Computed values

Task: estimate the r2SCAN result for a (11-20)-oriented surface of ZnReF6 (space group R-3, No. 148) (t_film = 10.3 Å).
Answer: electron affinity 4.71 eV